First-principles data

At the LAK on r2SCAN geometries level, an In atom (bonded to 5 O at 2.05 to 2.25 Å) (the lower in coupling of 2 such) in amorphous indium gallium zinc oxide with an atomic ratio of In:Ga:Zn = 4:2:3 (defect-free, quenched sample 6) (remark: such values missed their lab check, which had only other elements; a learned potential made the glass) shows a C_Q(¹¹⁵In) of 136 MHz.